{"formula": "NaCl-type magnesium selenide", "lab value": "MgSe (zinc blende, F-43m): band gap = 4.05 eV (300 K)", "xc": "GW (G₀W₀@r2SCAN)", "calculated smallest valence-to-conduction band separation at the same k-point [eV]": 4.27, "QP weight at the VBM": 0.80, "quasiparticle weight at the conduction band minimum": 0.82, "calculated E_gap with SO coupling [eV]": 3.40, "calculated minimum direct band gap with spin-orbit coupling [eV]": 4.14}
{"formula": "Fr2NaCmF6", "sg": "Fm-3m, cubic", "xc": "HSE06", "calculated smallest valence-to-conduction band separation at the same k-point [eV]": 6.15, "calculated E_gap with SO coupling [eV]": 5.41}
{"formula": "BaPbP2O7", "sg": "Pnma, orthorhombic", "xc": "HSE06", "calculated smallest valence-to-conduction band separation at the same k-point [eV]": 6.23, "calculated E_gap with SO coupling [eV]": 5.49, "calculated minimum direct band gap with spin-orbit coupling [eV]": 5.58}
{"formula": "Cs2Ba2NpO6", "sg": "C2/m, monoclinic", "xc": "HSE06", "calculated smallest valence-to-conduction band separation at the same k-point [eV]": 4.19}
{"formula": "Cs4IrO5", "sg": "I4, tetragonal", "xc": "HSE06", "calculated smallest valence-to-conduction band separation at the same k-point [eV]": 2.44}
{"formula": "zircon-type ytterbium orthoarsenate", "xc": "HSE06", "calculated smallest valence-to-conduction band separation at the same k-point [eV]": 5.05}
{"formula": "Rb2MgGeBr6", "sg": "Fm-3m, cubic", "xc": "HSE06", "calculated smallest valence-to-conduction band separation at the same k-point [eV]": 3.58, "calculated E_gap with SO coupling [eV]": 3.09}
{"formula": "YSc(AsO4)2", "sg": "I-4m2", "xc": "HSE06", "calculated smallest valence-to-conduction band separation at the same k-point [eV]": 5.94, "calculated E_gap with SO coupling [eV]": 5.94}
{"formula": "PmCl2F", "sg": "R3m, rhombohedral", "xc": "r2SCAN+rVV10", "remark": "4f levels left out", "calculated smallest valence-to-conduction band separation at the same k-point [eV]": 4.99}
{"formula": "Cs2BaCu2F7", "sg": "I4/mmm", "xc": "r2SCAN", "calculated smallest valence-to-conduction band separation at the same k-point [eV]": 0.36}
{"formula": "Cs5AsS4Br2", "sg": "Amm2, orthorhombic", "xc": "HSE06", "calculated smallest valence-to-conduction band separation at the same k-point [eV]": 3.40, "calculated E_gap with SO coupling [eV]": 3.37}
{"formula": "CsTi5Te8", "sg": "C2/m, monoclinic", "xc": "HSE06", "calculated smallest valence-to-conduction band separation at the same k-point [eV]": 0.29}